In the lab, bulk In0.5Ga0.5Sb (alloy, F-43m) shows a band gap of 0.34 eV. The (110) facet of ordered In0.5Ga0.5Sb (Pmc2_1) (slab thickness = 3.9 Å) was studied in hybrid DFT (HSE06), where its computed Eg (direct) equals 2.103 eV.
The (11-20) facet of ZnCaPH (R-3m) (slab thickness = 9.9 Å) was studied in hybrid DFT (HSE06), where its computed Eg (direct) equals 1.916 eV.
A (110)-oriented film of MgC2 (about 14 Å thick, with silicon in place of the outermost carbon) was studied in hybrid DFT (HSE06), where its computed Eg (direct) equals 2.995 eV.
The (100) facet of AgBa2SbO6 (I4/m) (slab thickness = 5.6 Å) was studied in hybrid DFT (HSE06), where its computed Eg (direct) equals 1.477 eV.
Within rVV10, ordered GeS0.25Se0.5Te0.25 (Pm) is found to have a computed Eg (direct) of 0.888 eV.
A sheet of HfSeHBr (R3m) (3 layers) was studied in HISS+SOC, where its computed Eg (direct) equals 0.480 eV.
ZnNiLa2O6 (R-3) was studied in hybrid DFT (HSE06), where its computed Eg (direct) equals 2.581 eV.
The (010) surface of Cd3HgS3Se (Cm) (4.2 Å film) was studied in hybrid DFT (HSE06), where its computed Eg (direct) equals 2.960 eV.
The (100) facet of Bi2Sr4O (I4mm) (slab thickness = 9.9 Å) was studied in DFT (PBEsol), where its computed Eg (direct) equals 0.180 eV.
Within hybrid DFT (HSE06), the (110) facet of In2K3Br5 (I4/mmm) (slab thickness = 9.8 Å) is found to have a computed Eg (direct) of 2.939 eV.
A two-dimensional crystal of TlLaI (P-3m1) (2-layer) was studied in rVV10, where its computed Eg (direct) equals 0.816 eV.
Within TASK, a two-dimensional crystal of AlGaSe3 (Cmc2_1) (2-layer) is found to have a computed Eg (direct) of 3.301 eV.